First-principles data

rhombohedral ordered ScTe₀.₅Se₀.₅ (R3m) was studied in r²SCAN, where its fully quasi-harmonic mean linear thermal expansivity at T = 300 K computed with r2SCAN equals 14.1 ppm/°C and its absolute ratio of negative- to positive-Grüneisen mode contributions to thermal expansion at 300 K, calculated with r²SCAN equals 0.00 %.

rhombohedral Al₈Mn₅ (10-11) was studied in RPBE, where its DFT (RPBE) adsorption energy for N* equals -1.17 eV.

Within r2SCAN+U, monoclinic trititanium pentoxide (C2/m) is found to have a bulk modulus of 138 GPa.

Within r²SCAN, the (20-1) surface of Zr4Ru2In5 (P2/m) is found to have an E_surf of 1.26 J m⁻².